DFT results

r²SCAN run on PtRhO4 (P2/m, #10), (101) surface plane finished: specific surface energy = 1.44 J m⁻²
r²SCAN run on Ti3Ga2B4 (P-6m2, #187) finished: formation energy per atom = -0.82 eV atom⁻¹
r2SCAN+rVV10 run on Ba3AlTe4Br (I4/mcm, #140) finished: formation energy per atom = -1.78 eV atom⁻¹
r²SCAN run on La2RuPtAl2 (Pmc21, #26) finished: ρ = 8.16 g/cc, E_hull (compound itself excluded from the hull) = 33 meV atom⁻¹, cohesive energy (E_coh) = 5.32 eV atom⁻¹, electronic density of states at the Fermi level N(E_F) = 0.69 per eV per atom
r2SCAN+D4 run on TaSe3 (P21/m, #11), (001) surface plane finished: electron work function = 5.51 eV
r2SCAN+rVV10 run on B20 CoSi (P213), (201) surface, no spin finished: specific surface energy = 2.56 J m⁻²
r²SCAN run on Cs2B3ON3 (P321, #150) finished: net magnetic moment μ = 0.00 μB/atom
r2SCAN+rVV10 run on Li2Cr2O7 (P-1, #2) finished: ρ = 2.70 g/cc, E_hull (compound itself excluded from the hull) = 17 meV atom⁻¹, cohesive energy (E_coh) = 4.78 eV atom⁻¹